DFT-r2SCAN gives interstitial N next to interstitial C (N_i–C_i) in diamond cubic Si (charge 0, Cs symmetry, local vibrational mode: the 4th highest of 6, shared by the defect's N and C) a harmonic frequency of 731 cm^-1, a harmonic wavenumber after ¹⁴N → ¹⁵N isotopic substitution at the defect N atom of 718 cm^-1 and an ω_harm (¹²C → ¹³C at the defect's C) of 716 cm^-1.